Computed values

HfO2 (polar orthorhombic Pca2₁) doped with Fe on 12.5% of the cation sublattice and charge-balanced by vacancies on 3.12% of O sites, zero pressure, one Hf28Fe4O62 SQS by HSE06 (remark: not checked against measurements) → lattice constant a 5.245 Å, lattice constant b 5.019 Å, lattice constant c 5.063 Å
the gas-phase reaction SnMe(NMe2)3 + HF → SnMeF(NMe2)2 + HNMe2 by r2SCAN-D4//PBE0-D3(BJ) (remark: not checked against measurements; the reactants first form a complex; the barrier from the reactants' complex may be much higher) → activation enthalpy at 298 K (one step, from separated reactants) -71.7 kJ/mol
second transition state in the aqueous cleavage of the Si-Si bond of SiH(SiH3)2-SiH3 (a cluster model of silicon) by F⁻, 3 further explicit waters, etchant at 1 mol/L, direct path with no adduct; at this point: H transfer by B3LYP-D4/C-PCM → Si-Si distance (bond to the leaving group) 4.294 Å, magnitude of the imaginary frequency 1012 cm-1
reaction Sc(Me-amd)2* → Sc(Me-amd)* + Me-amd* on Al/Sc-terminated Al3Sc(111), Me-amd: N,N'-dimethylacetamidinate by rev-vdW-DF2 → Sc-N distance in the transition state (breaking bond) 2.90 Å, magnitude of the transition state's imaginary frequency (rigid slab) 55 cm-1, net Bader charge on the adsorbate in the transition state 0.00 e, zero-point correction to the forward barrier -0.01 eV
HfZrO4 (Cmmm), Mg on Zr's site by DD-RSH-CAM (remark: this charge state isn't settled) → distance from the Mg atom to its nearest neighbour, O (charge +2) 1.86 Å, displacement of the Mg atom from the lattice site (charge +2) 0.51 Å, distance from the Mg atom to its nearest neighbour, O (charge +1) 1.90 Å, displacement of the Mg atom from the lattice site (charge +1) 0.42 Å, distance from the Mg atom to its nearest neighbour, O (charge -1) 2.08 Å, displacement of the Mg atom from the lattice site (charge -1) 0.10 Å
interstitial N2 molecule in a-InZnO with In:Zn = 5:1, at a site next to a void, relaxing in charge state 0 to molecular N2 with one N not bonded to any metal and the other bonded to In at 2.56 Å, Fermi level at the CBM, relative to N2 gas by DD-PBE0 (remark: a learned potential made the glass; not checked against measurements; without dispersion; one site in one model) → formation energy (charge 0) 1.30 eV
the reaction MoHCp2* → MoH(Cp)* + (Cp)* on Mo/N-terminated β-Mo2N(001) by RPBE//rev-vdW-DF2 (remark: no saddle, as the path falls straight to the products; the top lies below the separated reactants or products) → energy of the proposed path's top above the adsorbed reactant -0.07 eV
(3 NH2 + 1 NH3) per 4 top Al atoms on AlN(0001), reaction N-H* + Mo(cht)(CO)3 → N-Mo(CO)3(cht·H)* (Mo(cht)(CO)3 = tricarbonyl(cycloheptatriene)molybdenum), A = 1.00 nm² per cell by HSE06-D3(BJ)//r2SCAN+rVV10 (remark: not checked against measurements; the polar slab has an unscreened field) → reaction energy (from the separated reactants to the adsorbed products, with the surface annealed) 1.22 eV
low-density a-InGaZnO4 containing one V_O, ρ = 4.75 g cm⁻³, realization no. 3 of the 168-atom cell, electron chemical potential at the CBM, atomic reference ½O2 by HISS (remark: a learned potential made the glass; not checked against measurements) → formation energy at the most stable site (charge +2) 3.60 eV, formation energy at the most stable site (charge 0) 2.70 eV
beta-trisilicon tetranitride (P63/m), V_N–V_Si complex, charge 0, spin 1/2, on the N site with 3 Si at a mean 1.73 Å, about Cs symmetry, nucleus: N with 3 Si at 1.70 to 1.75 Å, 2.7 Å from the atom with the most spin, mean of 2 alike by DD-PBE0 on HSE06 geometries → isotropic ¹⁴N hyperfine coupling a 6.56 MHz, axial ¹⁴N hyperfine coupling b (A∥ = a + 2b) 2.64 MHz, quadrupole coupling eQVzz/h of ¹⁴N -2.24 MHz, net spin on the atom (in its Voronoi cell) 0.045 electrons
gaseous tris(tert-butoxo)bismuth (Bi(OtBu)3), Bi atom (bonded to 3 O), single molecule in vacuum by RPBE ΔSCF on r2SCAN+rVV10 geometries (remark: its lab check passed, but lacked some of these elements) → core-level Bi 4f7/2 binding-energy shift (relative to Bi bonded to 3 C in gaseous BiMe3) 1.05 eV
the reaction 4 IrAl(s) + IrH(PF3)4(g) → 4 AlF3(s) + 2 Ir2P(s) + IrP2(s) + 1/2 H2(g) by rev-vdW-DF2 (remark: this method missed its lab check, putting depositions too far uphill) → electronic reaction energy -16.42 eV, reaction free energy with each gas at 1 bar (200 °C) -15.03 eV, reaction free energy with each gas at 1 bar (300 °C) -14.74 eV, reaction free energy with each gas at 1 bar (400 °C) -14.45 eV
α-GeTe (R3m), interstitial Ti by r2SCAN+rVV10 with HSE06 band edges (remark: a lower state may be missing; spin-orbit coupling matters here, and is left out; less sure for a partly filled d or f shell; a charge may not be stable; this method missed its lab check) → transition level above valence band (+4/+3) 0.01 eV, transition level below conduction band (+4/+3) 0.71 eV, transition level above valence band (+3/+2) 0.07 eV, transition level below conduction band (+3/+2) 0.65 eV
hydroxylated m-HfO2(-111) slab with 2.3 singly coordinated and 2.3 bridge-bonded OH groups per nm² of surface, surface Hf atom (bonded to 6 O, and to S of the adsorbate; 1.6 Å below the adsorbate-free surface's top heavy atom) beside intact adsorbed thiophene, θ = 0.76 nm⁻² by HSE06 ΔSCF on r2SCAN+rVV10 geometries (remark: its lab check passed, but had no case like this; its calibration, in a metal, may not carry over; less sure for a transition metal in a compound) → core-level Hf 4f7/2 binding energy (from the vacuum level of the adsorbate-free surface, calibrated to one measured line) 21.54 eV
F interstitial in 10:1:1 (In:Ga:Zn) amorphous In-Ga-Zn oxide, at a site where it rests at charge -1 as a fluoride ion, with F bonded to In at 2.24 Å, Zn at 2.40 Å, In at 2.51 Å, In at 2.64 Å, Fermi level at the conduction band minimum, against ½F2 by HSE06 (remark: a learned potential made the glass; not checked against measurements; one site in one model) → formation energy (charge -1) -3.12 eV
magnesium aluminium oxide (MgAl2O4) (Fd-3m), mode I cleavage on (100), spinel structure, a corrugated cut whose sides interlock by 0.22 Å, with O outermost on both sides by r2SCAN (remark: this cut was chosen for its relaxed work, and a flat one may break fewer bonds) → density of broken bonds 30.7 per nm²